a threefold-coordinated Si atom (two Si neighbors, one Ge neighbor, one dangling bond) near the interface of nitrided SiO$_2$ on Si$_{0.75}$Ge$_{0.25}$(110) strained to the in-plane lattice constant of Si (0.6 Å into the Si0.75Ge0.25 from interface 1, total charge 0, reaction: Si• + H2 → Si-H + H) was studied in LC-ωPBE (remark: one path at one site in one model; the released atom ends up bonded, not free; an end point may not be fully relaxed; more than one step, with one saddle converged; the same calculation in HSE06 missed its lab check), where its E$_{TS}$ − E$_{IS}$ equals 0.98 eV. Within DD-RSH-CAM, Sb$_{P}$ in gallium monophosphide (remark: a further charge may be stable) is found to have an only stable charge state q of 0.00 e. Within LAK on r2SCAN geometries, an O atom (bonded to 2 In and 2 Zn; 2.91 Å from the defect) at an O vacancy holding two H (charge 0; as two H on metals; the missing O was bonded to 1 In and 3 Zn; nearest metals Zn at 1.9 Å, Zn at 1.9 Å, In at 2.1 Å, Zn at 2.2 Å and In at 3.6 Å) in amorphous indium gallium zinc oxide with an atomic ratio of In:Ga:Zn = 5:1:6 (remark: such values missed their lab check; a learned potential made the glass) is found to have a C_Q (e²qQ/h) of ¹⁷O of 1.71 MHz. Within harmonic transition-state theory on optB88-vdW//rev-vdW-DF2, CH$_3$C(O)$_2$CHC(CH$_3$)O(ads) → CH$_3$C(CH)O(ads) + CH$_3$C(O)O(ads) on Mo(321) (remark: the same calculation in rev-vdW-DF2 missed its lab check on barriers) is found to have a log10(k$_f$/s⁻¹) at 200 °C of 7.6, a log10(k$_f$/s⁻¹) at 300 °C of 8.6, a log10(k$_f$/s⁻¹) at 400 °C of 9.3 and a log10 of the site-normalized backward rate constant in s⁻¹ at unit coverages, 300 °C of 2.0. Within B2GP-PLYP-D3(BJ)//ωB97X-D3(BJ), the gas-phase dissociative ionization e⁻ + As(OMe)3 → As(OMe)2⁺ + OCH3 + 2 e⁻ (remark: not checked against measurements) is found to have a thermodynamic threshold energy at 0 K of 10.17 eV. Interstitial Ru in α-Al2O3 in R-3c (net spin 0 μB at charge +2 and 1 μB at charge +1) was studied in HISS (remark: such values missed their lab check), where its reorganization energy in charge state +2, from the optimized geometry of charge state +1 equals 1.80 eV, its electron–phonon coupling strength (Huang–Rhys factor) in charge state +2, from the geometry of charge state +1 equals 23, its effective vibrational quantum ħΩ at charge +2 along the generalized coordinate Q between charge states +2 and +1 equals 72 meV, its reorganization energy in charge state +1, from the optimized geometry of charge state +2 equals 1.84 eV, its electron–phonon coupling strength (Huang–Rhys factor) in charge state +1, from the geometry of charge state +2 equals 25 and its effective vibrational quantum ħΩ at charge +1 along the generalized coordinate Q between charge states +2 and +1 equals 68 meV. An O atom (in C4H10AlO; bonded to C and Al, and to Ru of the surface) of reacted AlMe2(OiPr) (split into C4H10AlO (on Ru) and CH3 (on Ru)) on adsorbate-free Ru(0001) (adsorbed at a surface density of 0.99 × 10¹⁴ per cm²) was studied in r2SCAN on r2SCAN+rVV10 geometries (remark: other products may be lower), where its net Bader charge of the oxygen atom in the ground state equals -1.32 e, its Bader charge on core-ionised O, counting the hole's positive charge equals -0.81 e and its Bader electron gain ΔN of the adsorbate in response to core ionization (overestimates the transferred charge) equals 0.58. Within scalar-relativistic r2SCAN, the Se–Sb pair (neutral atoms, isolated) (stationary Se atom bombarded by Sb at the stated lab energy, classical treatment, repulsive wall only, lowest state found) (remark: not checked against measurements) is found to have a nuclear stopping cross section at 254 eV of 596 eV Å², a nuclear stopping cross section at 763 eV of 1130 eV Å², a nuclear stopping cross section at 2542 eV of 2100 eV Å² and a nuclear stopping cross section at 7625 eV of 3290 eV Å². Within RPBE ΔSCF on r2SCAN+rVV10 geometries, an Al atom (bonded to 4 Cl; one of 2 alike) of gaseous aluminium trichloride dimer (Al2Cl6) (isolated molecule) (remark: its lab check passed, but lacked some of these elements) is found to have a ΔBE(Al 2p3/2) vs. gas-phase AlCl$_3$ (reference Al bonded to 3 Cl) of -0.06 eV. gaseous TiCpF3 (name: (cyclopentadienyl)trifluorotitanium) was studied in r2SCAN-D4//ωB97X-D3(BJ) (remark: not checked against measurements), where its ionization energy without geometry relaxation equals 9.74 eV, its adiabatic ionization potential equals 9.21 eV, its vertical electron affinity EA_v equals 0.31 eV, its AEA equals 0.86 eV and its anion VDE equals 1.39 eV. gas-phase abstraction from ZrF$_4$ by atomic hydrogen to form ZrF$_3$ and HF was studied in ωB97X-D3(BJ), where its Hirshfeld partial charge on the Zr atom of the first product equals 0.85 e, its new H–F bond length in the second product equals 0.93 Å and its Mayer bond order (MBO) of the newly formed H–F bond in the second product equals 0.97. An In atom (bonded to 6 O; 3.94 Å from the defect) at an O vacancy holding one H (charge +1; as H on metal; the missing O was bonded to 1 In and 3 Zn; nearest metals Zn at 1.9 Å, Zn at 2.0 Å, In at 2.0 Å, Zn at 2.8 Å and Zn at 3.3 Å) in amorphous form of InGaZnO$_4$ was studied in LAK on r2SCAN geometries (remark: such values missed their lab check, which had only other elements; a learned potential made the glass; includes a lasting rearrangement of the glass), where its nuclear quadrupole interaction constant C_Q(¹¹⁵In) equals -100 MHz. the reaction Ir(acac)(CO)* → Ir(CO)* + acac* on Al/Ir-terminated IrAl(110) (acac: acetylacetonate) was studied in RPBE//rev-vdW-DF2 (remark: the barrier may be far too high, as the path may not begin at the reactant's lowest pose), where its transition-state energy relative to the adsorbed reactant equals 0.28 eV. the ionization equilibrium [SbCl(OH)$_2$] + H$_2$O ⇌ H⁺ + [SbCl(OH)$_3$]⁻ in water was studied in r2SCAN-D4/SMD//B3LYP-D4 with 12 explicit outer waters (remark: the same calculation in ωB97M-V/SMD missed its lab check; the method's mean absolute error on like measurements is 2.6 log units), where its −log K$_a$ at 25 °C equals 1.0. the gas-phase dissociative ionization e⁻ + SiH2(OMe)2 → SiH2(OMe)⁺ + OCH3 + 2 e⁻ was studied in r2SCAN-D4//ωB97X-D3(BJ) (remark: not checked against measurements), where its thermodynamic threshold energy at 0 K equals 11.85 eV. Within PBEsol on HSE06 geometries, the P$_{Si}$–V$_{N}$ complex in beta-trisilicon tetranitride (charge -1, spin 1/2, on the N site with 3 Si at a mean 1.74 Å, about C1 symmetry, nucleus: Si with 4 N at 1.71 to 1.74 Å, 3.03 Å from the atom with the most spin) (remark: this charge is never the stable one) is found to have a spin density integrated over the atom's Voronoi cell of 0.012 electrons. the gas-phase dissociative ionization e⁻ + GeFI3 → GeI3 + F⁺ + 2 e⁻ was studied in ωB97M-V//ωB97X-D3(BJ) (remark: not checked against measurements), where its thermodynamic threshold energy at 0 K equals 22.21 eV. electron-impact polar dissociation of Si(NH$_3$) gas to Si⁻ + NH$_3$⁺ was studied in CCSD(T)//ωB97X-D3(BJ) (remark: not checked against measurements), where its thermodynamic threshold energy at 0 K equals 9.65 eV. A free-standing 1.21 nm thick (110) film of NiAl in Pm-3m (6 atomic layers, 300 K, current along [1-10]) was studied in RPBE on rescaled r2SCAN geometries (remark: not checked against measurements), where its conductance per unit width in the ballistic limit equals 13.9 G₀/nm, its conductance per unit cross-section in the ballistic limit equals 0.871 ×10¹⁵ S/m², its bulk-normalized ballistic conductance per area equals 0.874 and its bulk-normalized conductivity (CRTA, same τ as bulk) equals 0.780. Within optB88-vdW//rev-vdW-DF2, the reaction of adsorbed SiI with adsorbed H to give adsorbed HI and adsorbed Si on the Si-terminated (10-12) surface of NbSi$_2$ (remark: the same calculation in rev-vdW-DF2 missed its lab check; a pose with a barely broken bond is lower; the saddle is mainly another motion than the bond's breaking) is found to have a ΔE‡ from the separately adsorbed reactants of 1.96 eV. MoO2Cl2 adsorbed on a full inhibitor layer of acetic acid (bound by AcOH + OH* → C2H3O2* + H2O; 3.4 per nm²) on amorphous SiO$_2$ film surface with an areal OH density of 4.1/nm² (in-plane cell area 1.45 nm², pressure of the gas 10 Pa) was studied in transition-state theory on rev-vdW-DF2//r2SCAN+rVV10 (remark: not checked against measurements; one patch of a glass that a learned potential made; the slab has a lower form; with estimated vibrations), where its log₁₀ of the equilibrium fractional surface coverage of the undissociated molecule at 400 °C, reactions excluded equals -9.2. TiO$_2$ in the anatase structure ((101) epilayer with +3% biaxial strain, sp. gr. C2/m) was studied in r2SCAN+rVV10 (remark: not checked against measurements), where its E(strained) − E(stress-free) equals 54.6 meV per formula unit and its average in-plane stress σ$_{avg}$ (> 0 for tension) equals 8.1 GPa. Substitutional Ge on the Si site at the (4,4) quadruple Shockley stacking fault on the (0001) plane in carborundum in P6$_3$mc (4H polytype, Zhdanov notation read towards the Si face, charge state 0) was studied in r2SCAN (VASP), where its Bader charge of Ge at the site nearest the fault plane equals 1.5 e, its minimum Ge–C separation for the site nearest the fault plane equals 1.955 Å, its off-site shift Δr(Ge) at the site closest to the fault equals 0.00 Å, its Bader charge on Ge in the bulk-like region far from the fault equals 1.5 e, its minimum Ge–C distance far from the fault plane equals 1.955 Å and its off-site shift Δr(Ge) at a site remote from the fault equals 0.00 Å. Within scalar-relativistic r2SCAN, an isolated pair of neutral Zn and Hf atoms (lowest electronic state found) is found to have a HOMO eigenvalue at an interatomic distance of 2.4 Å of -4.34 eV and a HOMO eigenvalue at an interatomic distance of 2.6 Å of -4.20 eV. The reaction GaCl3(g) → GaCl2* + Cl* (dissociative adsorption; the two halves go to opposite ends of two neighbouring dimers) at whichever two nearby dimer atoms give the lowest path (bare Ge and bare Ge) on clean Ge(001)-2×1 (2.56 nm² cell) was studied in RPBE//r2SCAN+rVV10 (remark: not checked against measurements; other bonds change too), where its reaction energy relative to the separated reactants equals -1.23 eV. hydrogen interstitial defect in a-Ga-Zn-O, Ga/Zn = 5/1 was studied in HSE06 (remark: a learned potential made the glass; not checked against measurements; the RPA puts such levels lower in energy), where its standard deviation over sites of the (+1/-1) transition level (only hydride configurations counted for charge -1) equals 0.20 eV. Within r2SCAN-D4//PBE0-D3(BJ), the gas-phase reaction Ta(OtBu)5 + H2O → Ta(OH)(OtBu)4 + tBuOH (remark: not checked against measurements; the saddle lies below the separated products; the reactants first form a complex; the barrier from the reactants' complex may be much higher) is found to have a H$_{TS}$ − ΣH(separated reactants) at 298 K, one step of -30.8 kJ/mol. Within r2SCAN-D4//PBE0-D3(BJ), the gas-phase reaction Al(C2H5)2Br → Al(C2H5)2 + Br (remark: not checked against measurements) is found to have an enthalpy of reaction at 298 K of 438.0 kJ/mol. Within ωB97X-D3(BJ), gaseous TaCpCl4⁻ (doublet, anion of: tetrachloro(cyclopentadienyl)tantalum) is found to have a shortest central atom–ligand distance d(Ta–C) of 2.315 Å, a maximum Ta–C distance (central atom to ligand) of 2.441 Å, a Ta–Cl distance (center to ligand) of 2.424 Å, a minimum Cl-Ta-Cl angle of 83 °, a widest Cl–Ta–Cl angle of 140 ° and a smallest Cl–Ta–Cp bond angle of 109 °. Within r²SCAN, Cu on Zn's site next to Si on Zn's site in wurtzite ZnO in P63mc (charge +1) is found to have a QTAIM charge of a single O atom 1.2 Å away from the defect centre of -1.50 e, an O QTAIM charge (single atom, 2.4 Å from the defect centre, lower-valued of 2 site types there) of -1.49 e, a Bader charge on a single O atom at 2.4 Å from the defect centre, the higher of 2 distinct values there of -1.24 e, a QTAIM charge of a single O atom 2.5 Å away from the defect centre of -1.25 e, a QTAIM charge of a single O atom 2.6 Å away from the defect centre of -1.49 e and a QTAIM charge of a single Zn atom 2.9 Å away from the defect centre of 1.29 e. An O atom (neighbours Zn at 1.92 Å (which has 4 O), Zn at 1.94 Å (4 O), Zn at 1.96 Å (4 O), In at 2.17 Å (6 O); 2.98 Å from the defect) at an O vacancy (charge 0; the missing O was bonded to 2 In and 2 Zn; nearest metals In at 1.7 Å, Zn at 2.1 Å, In at 2.2 Å, Zn at 2.6 Å and Ga at 3.2 Å) in amorphous indium gallium zinc oxide with an atomic ratio of In:Ga:Zn = 3:1:1 was studied in HSE06 ΔSCF on r2SCAN geometries (remark: not checked against measurements; a learned potential made the glass), where its ΔE$_B$(O 1s) with respect to the pristine-film O average equals 0.10 eV. the gas-phase dissociation SnMe3(NC4H8) → SnMe2(NC4H8) + CH3 (ligand: pyrrolidino) was studied in ωB97M-V//ωB97X-D3(BJ) (remark: not checked against measurements), where its 0 K bond dissociation energy equals 2.86 eV.